DFT results

Ge3Sc6Sb6As2Te19 (Cm), close pair | LDA | interaction energy of the pair (negative for attraction) -0.947 eV
Sr6Si4Sb7Se (P-1), middle pair | PET-OMat-S (machine-learned potential) | interaction energy of the pair (negative for attraction) 0.217 eV
Hg$_9$Zn$_9$P$_2$S$_{16}$ (Cm, monoclinic), pair arrangement: intermediate | PBEsol (remark: doubtful: the reference from which the result counts may be unsound) | interaction energy of the pair (negative for attraction) -0.207 eV
Sr$_8$GaHg$_7$ (I4/mmm, tetragonal), two solute atoms near each other | PET-MAD-S 1.6 (machine-learned potential) | interaction energy of the pair (negative for attraction) 0.037 eV